First-principles data

Formula; System; Theory; Remark; Density of states at the Fermi level in cation plane 13 [per eV per cation]; Density of states at the Fermi level in cation plane 14 [per eV per cation]; Density of states at the Fermi level in cation plane 15 [per eV per cation]; Density of states at the Fermi level in cation plane 16 [per eV per cation]
a shorted capacitor of tetragonal (P4mm) PbTiO3 (001) between Co-ended CoAl(001) electrodes; 16 cation planes thick, ending in TiO2 below and PbO above, CsCl-type CoAl strained to fit the film, abrupt single-domain model, polarized toward the top interface, planes counted from the interface that the polarization points away from; r²SCAN+rVV10; not checked against measurements; 0.045; 0.027; 0.43; 0.45